First-principles data

ε-Cu3Sn (Pmmn), no spin
functional: r²SCAN
crystallographic density Dx: 9.16 g/cm3
cohesive energy: 3.70 eV atom⁻¹
Fermi-level density of states: 0.26 per eV per atom
measured: Cu3Sn (orthorhombic Cu3Ti type, Pmmn): density = 8.9 g/cm³